Calculated properties

SCAN+rVV10 gives TiTeS (Cm, No. 8) (remark: doubtful: the cell and its end members may not have kept one structure) an energy of mixing from TiTe2 and TiS2 in the R3m structure of -16.72 meV/atom.